{"formula": "an As dangling bond (backed by one Al, one Ga and one In) with added F near the interface of Al2O3 on As-terminated In0.5Ga0.5As(001)", "case": "0.8 Å into the In0.5Ga0.5As from interface 2, the lower As-terminated (001) face of In0.5Ga0.5As against Al2O3", "xc": "r2SCAN", "remark": "one site in one model; the defect moves or rebonds away from this site; the site was built around H, so may be tight; a lower structure may be missing; the passivant doesn't stay bonded at the defect; not checked against measurements", "binding energy (positive if bound) relative to interstitial F 8.6 Å into the In0.5Ga0.5As (Fermi level at the VBM of In0.5Ga0.5As) [eV]": 1.23, "binding energy (positive if bound) relative to interstitial F 8.6 Å into the In0.5Ga0.5As (Fermi level at mid-gap of In0.5Ga0.5As) [eV]": 1.33}